First-principles data

Task: estimate the MACE-MPA-0 (machine-learned potential) result for tetragonal Sn₂GeC [P4̄m2].
Answer: volume 22.3 Å^3/atom

Task: estimate the r²SCAN+rVV10 result for Nb-site Se (Se_{Nb}) in rhombohedral KNbO₃ [R3m] (site fraction 1/9).
Answer: total spin moment per cell 1 μ_B and largest on-site spin moment 0.146 μ_B